Simulation summary

crystal & symmetry & theory & dNN(O–H) [Å] & dNN(Cs–O) [Å] & dNN(H–Br) [Å] \\
\hline
Cs2(OH)Br & P21/m & r2SCAN+rVV10 & 0.97 & 2.83 & 3.24 \\